Computed values

Compound & Symmetry & System & Functional & Remark & Result \\
\hline
hexagonal La2O3 & P-3m1 & Ge on La's site next to interstitial H, charge +2, atom: O with 5 La at 2.40 to 2.81 Å, 3.6 Å from the defect & PBEsol ΔSCF on r²SCAN geometries & such values missed their lab check & core-level O 1s binding-energy shift (relative to the same site in the perfect crystal) -0.07 eV; core-level O 1s binding-energy shift (relative to the mean over O's sites in the perfect crystal) -0.33 eV \\
gaseous phosphoryl chloride (POCl3) & - & O atom (bonded to P), isolated molecule & all-electron r²SCAN ΔSCF on r²SCAN+rVV10 geometries & - & core-level O 1s binding-energy shift (relative to O bonded to 2 H in gaseous H2O) -1.99 eV \\
a-Ga-Zn-O (cation ratio Ga:Zn = 1:5) & - & O atom (neighbours Zn at 1.87 Å (which has 4 O), Ga at 1.87 Å (3 O), Zn at 1.91 Å (4 O); 2.42 Å from the defect) at an O vacancy (charge 0; the missing O was bonded to 1 Ga and 3 Zn; nearest metals Ga at 1.5 Å, Zn at 1.6 Å, Zn at 2.7 Å, Zn at 2.8 Å and Zn at 3.1 Å) & HSE06 ΔSCF on r²SCAN geometries & not checked against measurements; a learned potential made the glass & core-level O 1s binding-energy shift (relative to its element's mean in the defect-free film) -0.34 eV \\
1.5% biaxially compressed SiO$_{2}$/Si(001) & - & O atom (bonded to 2 Si at 1.62 to 1.66 Å with an angle of 130°; 3.3 Å from the defect's centre; 0.8 Å into the amorphous SiO2 from the interface) at a Si dangling bond (backed by three Si) (charge 0; spin moment 1 μB; 0.9 Å into the Si from the interface) in a stack & PBEsol ΔSCF on HSE06 geometries & atoms' shifts narrowly missed their lab check; one small model of the interface; the mean of any spin-split line & core-level O 1s binding-energy shift (relative to the mean line inside the amorphous SiO2 without the defect) -1.15 eV \\
HfO$_{2}$ on SiO$_{2}$/Si(110) & - & O atom (bonded to 3 Hf at 2.01 to 2.21 Å; 2.9 Å from the defect's centre; 2.9 Å into the amorphous HfO2 from the SiO2/HfO2 interface nearest the channel's upper face) at an O vacancy (charge 0; 3.5 Å into the amorphous HfO2 from the SiO2/HfO2 interface nearest the channel's upper face) in a stack & PBEsol ΔSCF on HSE06 geometries & atoms' shifts narrowly missed their lab check; one small model of the interface; not converged with the cell's size & core-level O 1s binding-energy shift (relative to the same atom without the defect) -0.13 eV; initial-state part of the O 1s shift (relative to the same atom without the defect) -0.02 eV \\
fluorinated anatase TiO2(101), with 5.2 terminal F and 5.2 bridging F per nm² & - & O atom (bonded to H and C, and to Ti of the surface; donating an H bond to F) of intact adsorbed acetylacetone (enol), coverage 0.86 per nm² & HSE06 ΔSCF on r²SCAN+rVV10 geometries & not checked against measurements; a bond of the surface opens & core-level O 1s binding-energy shift (relative to O bonded to H and C in gaseous Hacac) 2.00 eV \\
monoclinic ZrO2 & P21/c & Sc on Zr's site next to Si on Zr's site, charge -1, atom: O with 1 Si at 1.65 Å, 1 Zr at 2.22 Å and 1 Sc at 2.31 Å, 1.7 Å from the defect & r²SCAN ΔSCF & such values missed their lab check & core-level O 1s binding-energy shift (relative to the same site in the perfect crystal) 0.49 eV; core-level O 1s binding-energy shift (relative to the mean over O's sites in the perfect crystal) 0.26 eV; initial-state part of the O 1s shift (relative to the same site in the perfect crystal) 0.09 eV; final-state (screening) part of the O 1s shift (relative to the same site in the perfect crystal) 0.40 eV \\
β-gallium sesquioxide & C2/m, no. 12 & titanium–oxygen complex ($\mathrm{Ti_{Ga}}$–$\mathrm{O_{i}}$), charge +1, on the Ga site with 6 O at 1.94 to 2.07 Å and the O site with 3 Ga at 1.84 to 1.94 Å, atom: O with 1 O at 1.50 Å, 1 Ti at 2.00 Å and 1 Ga at 2.08 Å, part of the defect & PBEsol ΔSCF on r²SCAN geometries & such values missed their lab check; less sure, as charge may have moved towards the hole & core-level O 1s binding-energy shift (relative to the mean over O's sites in the perfect crystal) 1.93 eV \\
a-Ga-Zn-O (cation ratio Ga:Zn = 2:1) & - & O atom (of those within 4 Å) whose 1s level changes most at an O vacancy holding two H (charge 0) & HSE06 ΔSCF on r²SCAN geometries & not checked against measurements; a learned potential made the glass & core-level O 1s binding-energy shift (relative to its element's mean in the defect-free film, mean over 8 sites) 0.08 eV; core-level O 1s binding-energy shift (relative to its element's mean in the defect-free film, lowest of 8 sites) -0.43 eV; core-level O 1s binding-energy shift (relative to its element's mean in the defect-free film, highest of 8 sites) 0.50 eV; scatter (1σ) of the core-level O 1s binding-energy shift (over 8 sites) 0.33 eV \\
amorphous Al$_{2}$O$_{3}$ with an amorphous ZrO$_{2}$ overlayer & - & O atom (bonded to 3 Zr at 2.04 to 2.30 Å; 1.7 Å from the defect's centre; 5.6 Å into the amorphous ZrO2 from the interface) at an O vacancy (charge +2; 5.6 Å into the amorphous ZrO2 from the interface) in a stack & PBEsol ΔSCF on HSE06 geometries & atoms' shifts narrowly missed their lab check; one small model of the interface; includes a wider rearrangement of the stack & core-level O 1s binding-energy shift (relative to the mean line inside the amorphous ZrO2 without the defect) 0.21 eV; initial-state part of the O 1s shift (relative to the mean line inside the amorphous ZrO2 without the defect) 0.32 eV; final-state (screening) part of the O 1s shift (relative to the mean line inside the amorphous ZrO2 without the defect) -0.11 eV \\
amorphous In$_{3}$GaZn$_{2}$O$_{8}$ with an amorphous HfO$_{2}$ overlayer & - & O atom (bonded to 1 H at 0.99 Å, 1 Zn at 2.13 Å, 1 Hf at 2.20 Å and 1 In at 2.37 Å; bonded to the added H; 0.6 Å into the amorphous In3GaZn2O8 from the interface) at an O vacancy with added H (charge +3; 1.1 Å into the amorphous In3GaZn2O8 from the interface) in a stack & PBEsol ΔSCF on HSE06 geometries & atoms' shifts narrowly missed their lab check; one small model of the interface; includes a wider rearrangement of the stack; atoms move off their sites; the passivant doesn't stay bonded at the defect & core-level O 1s binding-energy shift (relative to the mean line inside the amorphous In3GaZn2O8 without the defect) 1.70 eV; initial-state part of the O 1s shift (relative to the mean line inside the amorphous In3GaZn2O8 without the defect) 1.23 eV; final-state (screening) part of the O 1s shift (relative to the mean line inside the amorphous In3GaZn2O8 without the defect) 0.47 eV \\
HfO$_{2}$/Si(001) & - & O atom (bonded to 2 Hf at 1.94 to 1.96 Å with an angle of 136°; 2.5 Å from the defect's centre; 7.0 Å into the amorphous HfO2 from the other interface) at an O vacancy (charge +2; 6.6 Å into the amorphous HfO2 from the interface) in a stack & PBEsol ΔSCF on HSE06 geometries & atoms' shifts narrowly missed their lab check; one small model of the interface & core-level O 1s binding-energy shift (relative to the mean line inside the amorphous HfO2 without the defect) -0.39 eV; initial-state part of the O 1s shift (relative to the mean line inside the amorphous HfO2 without the defect) -0.31 eV; final-state (screening) part of the O 1s shift (relative to the mean line inside the amorphous HfO2 without the defect) -0.08 eV \\
a-In-Zn-O (cation ratio In:Zn = 1:5) & - & O atom (neighbours Zn at 1.95 Å (which has 4 O), Zn at 2.02 Å (5 O), Zn at 2.06 Å (5 O), In at 2.29 Å (4 O); 2.26 Å from the defect) at an O vacancy with one H 4.0 Å away (charge -1; as H on metal; the missing O was bonded to 4 Zn; the metals nearest to the vacant site are In at 1.9 Å, Zn at 2.0 Å, Zn at 2.0 Å, Zn at 2.0 Å and In at 3.2 Å) & r²SCAN ΔSCF & not checked against measurements; a learned potential made the glass; it may ionize in a larger cell; metals trap two of the electrons, and in HSE06 such forms are almost never as stable as charge +1; without the cell's charged background, about 0.2 eV higher per unit of positive charge & core-level O 1s binding-energy shift (relative to its element's mean in the defect-free film) -0.77 eV \\
o-Hf$_{0.5}$Zr$_{0.5}$O$_{2}$(100)/a-SiO$_{2}$ heterostructure & - & O atom (bonded to 2 Si at 1.61 to 1.66 Å with an angle of 122°; 4.2 Å from the defect's centre; 1.6 Å into the amorphous SiO2 from the interface) at an O vacancy (charge +2; 0.4 Å into the orthorhombic Hf0.5Zr0.5O2 from the interface) in a stack & HSE06 ΔSCF & atoms' shifts narrowly missed their lab check; one small model of the interface; the alloy is an ordered stand-in; includes this model's interface dipole & core-level O 1s binding-energy shift (relative to the mean line inside the orthorhombic Hf0.5Zr0.5O2 without the defect) 2.35 eV \\
amorphous InGaZn$_{4}$O$_{7}$ with an amorphous Al$_{2}$O$_{3}$ overlayer & - & O atom (bonded to 1 H at 0.96 Å, 2 Zn at 1.96 to 2.07 Å and 1 In at 2.21 Å; bonded to the added H; 2.9 Å into the amorphous InGaZn4O7 from the interface) at Mg on Zn's site with added H (charge +1; 2.2 Å into the amorphous InGaZn4O7 from the interface) in a stack & PBEsol ΔSCF on HSE06 geometries & atoms' shifts narrowly missed their lab check; one small model of the interface & core-level O 1s binding-energy shift (relative to the mean line inside the amorphous InGaZn4O7 without the defect) 1.69 eV; initial-state part of the O 1s shift (relative to the mean line inside the amorphous InGaZn4O7 without the defect) 0.67 eV; final-state (screening) part of the O 1s shift (relative to the mean line inside the amorphous InGaZn4O7 without the defect) 1.02 eV \\
hydroxylated alpha-phase Al$_{2}$O$_{3}$ (0001) with 15.3 × 10¹⁴ bridging OH groups per cm² & - & O atom (in a molecule with no bond to the surface; bonded to H and O; accepting an H bond from O, donating an H bond to O) of intact adsorbed H2O2, coverage 0.73 per nm² & r²SCAN ΔSCF on r²SCAN+rVV10 geometries & not checked against measurements; less sure, as electrons probably drifted into a level that the hole pulls down & core-level O 1s binding-energy shift (relative to O bonded to H and O in gaseous H2O2) -2.67 eV; final-state (screening) part of the O 1s shift (relative to O bonded to H and O in gaseous H2O2) -1.69 eV \\
non-crystalline InGaZnO$_{4}$ formed by cooling at 3 kelvin per picosecond & - & O atom (neighbours Ga at 1.84 Å (which has 4 O), In at 2.16 Å (4 O), In at 2.19 Å (6 O), In at 2.44 Å (6 O); 2.66 Å from the defect) at an O vacancy (charge +2; the missing O was bonded to 2 In, 1 Ga and 1 Zn; nearest metals Zn at 2.3 Å, Ga at 2.3 Å, In at 2.4 Å, In at 2.4 Å and Zn at 3.7 Å) & HSE06 ΔSCF on r²SCAN geometries & not checked against measurements; a learned potential made the glass; without the cell's charged background, about 0.2 eV higher per unit of positive charge & core-level O 1s binding-energy shift (relative to its element's mean in the defect-free film) 0.41 eV \\
a-SiO$_{2}$/(001) β-Ga$_{2}$O$_{3}$ heterostructure & - & O atom (bonded to 2 Si at 1.60 to 1.61 Å with an angle of 134°; 6.0 Å into the amorphous SiO2 from the interface) in a stack & PBEsol ΔSCF on HSE06 geometries & atoms' shifts narrowly missed their lab check; one small model of the interface; includes this model's interface dipole & core-level O 1s binding-energy shift (relative to the mean line inside the β-Ga2O3) 0.73 eV; initial-state part of the O 1s shift (relative to the mean line inside the β-Ga2O3) -0.83 eV; final-state (screening) part of the O 1s shift (relative to the mean line inside the β-Ga2O3) 1.56 eV \\
amorphous mixed oxide of indium, gallium and zinc in the atomic proportions 3:2:1 & - & O atom (neighbours Ga at 1.87 Å (which has 4 O), In at 2.18 Å (6 O), In at 2.28 Å (6 O), In at 2.31 Å (6 O)), defect-free, quenched sample 5 & LAK ΔSCF on r²SCAN geometries & not checked against measurements; a learned potential made the glass & core-level O 1s binding-energy shift (relative to its element's mean in the defect-free film) 0.06 eV \\
SiO$_{2}$/GaN(1$\bar{1}$00) stack & - & O atom (bonded to 1 Si at 1.60 Å and 1 Ga at 1.84 Å with an angle of 124°; 3.5 Å from the defect's centre; 0.7 Å into the amorphous SiO2 from the interface) at an N vacancy with added 2 H (charge 0; spin moment 1 μB; 0.3 Å into the amorphous SiO2 from the interface) in a stack & r²SCAN ΔSCF on HSE06 geometries & atoms' shifts narrowly missed their lab check; one small model of the interface; the mean of any spin-split line; atoms move off their sites; a lower structure may be missing & core-level O 1s binding-energy shift (relative to the same atom without the defect) -0.03 eV \\
a-Ga-Zn-O (cation ratio Ga:Zn = 1:2) & - & O atom (neighbours Zn at 1.93 Å (which has 4 O), Zn at 1.98 Å (4 O), Zn at 2.05 Å (5 O), Zn at 2.15 Å (4 O); 2.5 Å from the defect) at interstitial H (charge -1; as H on metal; nearest metals Zn at 1.6 Å, Zn at 1.7 Å, Zn at 2.0 Å, Zn at 2.7 Å and Zn at 3.4 Å) & r²SCAN ΔSCF & not checked against measurements; a learned potential made the glass; usually not the lowest form at this charge; without the cell's charged background, about 0.2 eV higher per unit of positive charge & core-level O 1s binding-energy shift (relative to its element's mean in the defect-free film) -1.24 eV \\
amorphous In$_{3}$GaZn$_{2}$O$_{8}$ with an amorphous Al$_{2}$O$_{3}$ overlayer & - & O atom (bonded to 1 Ga at 1.85 Å, 1 Zn at 1.89 Å and 1 In at 2.19 Å; 3.6 Å from the defect's centre; 1.7 Å into the amorphous In3GaZn2O8 from the interface) at an In vacancy with added H (charge -2; 2.3 Å into the amorphous In3GaZn2O8 from the interface) in a stack & HSE06 ΔSCF & atoms' shifts narrowly missed their lab check; one small model of the interface; includes a wider rearrangement of the stack; atoms move off their sites & core-level O 1s binding-energy shift (relative to the mean line inside the amorphous In3GaZn2O8 without the defect) -0.67 eV \\
a-In-Ga-O (cation ratio In:Ga = 1:5) & - & O atom (neighbours Ga at 1.87 Å (which has 4 O), Ga at 1.90 Å (4 O), Ga at 2.03 Å (4 O); 2.38 Å from the defect) at an O vacancy (charge 0; the missing O was bonded to 1 In and 2 Ga; nearest metals Ga at 1.4 Å, In at 1.7 Å, Ga at 2.6 Å, Ga at 3.5 Å and Ga at 3.5 Å) & HSE06 ΔSCF on r²SCAN geometries & not checked against measurements; a learned potential made the glass; includes a lasting rearrangement of the glass & core-level O 1s binding-energy shift (relative to its element's mean in the defect-free film) -0.15 eV \\
hydroxylated monoclinic HfO$_{2}$($\bar{1}$11) surface (2.3 terminal OH/nm², 2.3 bridging OH/nm²) & - & O atom (in C5CrO5; bonded to C, and to Hf of the surface; one of 2 alike) of the adsorbed product of the step Cr(CO)6 → Cr(CO)5* + CO, coverage 0.76 per nm² & HSE06 ΔSCF on r²SCAN+rVV10 geometries & not checked against measurements; the product may have lower forms; less sure, as electrons probably drifted into a level that the hole pulls down & core-level O 1s binding-energy shift (relative to O bonded to C in gaseous Cr(CO)6) -1.36 eV \\
amorphous InGa$_{3}$Zn$_{2}$O$_{8}$ with an amorphous HfO$_{2}$ overlayer & - & O atom (bonded to 1 Zn at 2.02 Å, 1 Ga at 2.13 Å and 2 In at 2.14 to 2.25 Å; 5.0 Å from the defect's centre; 2.4 Å into the amorphous InGa3Zn2O8 from the interface) at an O vacancy (charge 0; 2.0 Å into the amorphous HfO2 from the interface) in a stack & r²SCAN ΔSCF on HSE06 geometries & atoms' shifts narrowly missed their lab check; one small model of the interface; this charge may be bound only by the small cell & core-level O 1s binding-energy shift (relative to the same atom without the defect) -0.11 eV \\
amorphous SiO$_{2}$ with a monoclinic HfO$_{2}$(001) overlayer & - & O atom (bonded to 2 Si at 1.62 to 1.66 Å with an angle of 118°; 5.2 Å from the defect's centre; 1.2 Å into the amorphous SiO2 from the interface) at an O vacancy (charge -1; spin moment 1 μB; 2.5 Å into the monoclinic HfO2 from the interface) in a stack & PBEsol ΔSCF on HSE06 geometries & atoms' shifts narrowly missed their lab check; one small model of the interface; the mean of any spin-split line & core-level O 1s binding-energy shift (relative to the same atom without the defect) -0.24 eV \\
a-In-Ga-O (cation ratio In:Ga = 2:1) & - & O atom (of a hydroxyl; neighbours Ga at 1.93 Å (which has 5 O), In at 2.34 Å (6 O), In at 2.40 Å (5 O); H at 0.984 Å; 0.98 Å from the defect) at interstitial H (charge -1; as a hydroxyl; nearest metals Ga at 2.4 Å, In at 2.5 Å, In at 2.7 Å, In at 2.9 Å and In at 3.0 Å) & r²SCAN ΔSCF & a learned potential made the glass; the structure isn't a minimum in HSE06; it may ionize in a larger cell; metals trap two of the electrons, and in HSE06 such forms are almost never as stable as charge +1; without the cell's charged background, about 0.2 eV higher per unit of positive charge & core-level O 1s binding-energy shift (relative to its element's mean in the defect-free film) 1.71 eV \\
TiN(001)/a-ZrO$_{2}$/TiN(001) MIM structure with 5.2 added oxygen atoms per nm² & - & O atom (bonded to 2 Zr at 1.96 to 2.11 Å with an angle of 120°; 1.4 Å from the defect's centre; 4.3 Å into the amorphous ZrO2 from the electrode's outer plane) at an O vacancy (4.1 Å into the amorphous ZrO2 from the electrode's outer plane) in a stack & r²SCAN ΔSCF & atoms' shifts narrowly missed their lab check; one small model of the interface; includes a wider rearrangement of the stack; atoms move off their sites; a lower structure may be missing; the shift's zero is unsure by a few tenths of an eV & core-level O 1s binding-energy shift (relative to the mean line 3 to 5.5 Å from the metal in the amorphous ZrO2 without the defect) 0.23 eV \\
a-In-Zn-O (cation ratio In:Zn = 5:1) & - & O atom (neighbours Zn at 1.86 Å (which has 4 O), In at 2.03 Å (5 O), In at 2.12 Å (5 O); 2.11 Å from the defect) at an O vacancy (charge +2; the missing O was bonded to 3 In; nearest metals In at 2.1 Å, In at 2.1 Å, In at 2.7 Å, Zn at 3.0 Å and In at 3.8 Å) & LAK ΔSCF on r²SCAN geometries & not checked against measurements; a learned potential made the glass; without the cell's charged background, about 0.2 eV higher per unit of positive charge & core-level O 1s binding-energy shift (relative to its element's mean in the defect-free film) 0.63 eV \\
ordered Hf$_{0.5}$Zr$_{0.5}$O$_{2}$ & Pc, no. 7 & aluminum–lanthanum complex ($\mathrm{Al_{Hf}}$–$\mathrm{La_{Zr}}$), polar orthorhombic phase, Hf and Zr in alternate (001) planes, charge -2, atom: O with 1 Al at 1.82 Å, 1 Hf at 2.04 Å and 1 La at 2.43 Å, 1.8 Å from the defect & PBEsol ΔSCF on r²SCAN geometries & such values missed their lab check & core-level O 1s binding-energy shift (relative to the same site in the perfect crystal) -0.62 eV; core-level O 1s binding-energy shift (relative to the mean over O's sites in the perfect crystal) -0.85 eV \\
bare Cu(100) surface & - & O atom (bonded to C, and to Cu of the surface; accepting an H bond from O) of intact adsorbed acetylacetone (enol), coverage 0.99 per nm² & r²SCAN ΔSCF on r²SCAN+rVV10 geometries & not checked against measurements & core-level O 1s binding-energy shift (relative to O bonded to C in gaseous Hacac, after adding the adsorbate-free surface's work function) -1.87 eV; initial-state part of the O 1s shift (relative to O bonded to C in gaseous Hacac, after adding the adsorbate-free surface's work function) 1.04 eV; final-state (screening) part of the O 1s shift (relative to O bonded to C in gaseous Hacac, after adding the adsorbate-free surface's work function) -2.91 eV \\
amorphous mixed oxide of indium, gallium and zinc in the atomic proportions 5:1:3 & - & O atom (of a hydroxyl; neighbours In at 2.24 Å (which has 5 O), In at 2.25 Å (6 O), In at 2.26 Å (5 O); H at 1.023 Å; 1.02 Å from the defect) at an O vacancy holding two H (charge +2; as one H on metal and a hydroxyl; the missing O was bonded to 2 In and 2 Zn; nearest metals In at 1.9 Å, Zn at 2.1 Å, Zn at 2.2 Å, In at 2.6 Å and Zn at 3.7 Å) & r²SCAN ΔSCF & a learned potential made the glass; without the cell's charged background, about 0.2 eV higher per unit of positive charge & core-level O 1s binding-energy shift (relative to its element's mean in the defect-free film) 1.10 eV \\